HfNbO4 [Pmmn], +1.5% biaxial strain in the (001) plane, other dimensions held by GGA-PBE → average nearest-neighbor distance 2.062 Å, shortest center-to-vertex distance in the O coordination polyhedron 2.050 Å, largest O–ligand distance in the first coordination shell 2.077 Å
ordered In₀.₅Ga₀.₂₅Al₀.₂₅N [I4̄], -1.5% biaxial strain in the (001) plane by PBE+D3 → volume 13 Å³/atom
ordered Sc₀.₅In₀.₅N [P3m1] by PW91 (remark: doubtful) → hole effective mass mh* harmonically averaged over directions 0.577 m₀
β-CuCl, -1% biaxial strain in the (0001) plane by GW (G0W0@LDA) → calculated bandgap 1.6 eV; vs experimental value: unstrained CuCl (F-43m): band gap 3.3 eV (approximate)
ZrTi3O8 [Cmmm] by MACE-MPA-0 (machine-learned potential) → volume 11 Å³/atom
ordered In₀.₆₂₅Al₀.₂₅Ga₀.₁₂₅S [C2] by PET-OMat-S (machine-learned potential) (remark: without LO-TO splitting) → ω_max(Γ) 428 1/cm
chalcopyrite MgGeAs₂ by r2SCAN meta-GGA → arithmetic mean of the Voigt and Reuss shear moduli 29.48 GPa, VRH-averaged elastic modulus E 76.03 GPa, C11 92.65 GPa, C12 44.28 GPa, C13 48.78 GPa
ordered ZnSn₀.₅Ge₀.₅O₃ [R3], +2.25% biaxial strain in the (0001) plane, other dimensions held by GLLB-SC → calculated bandgap 3.4 eV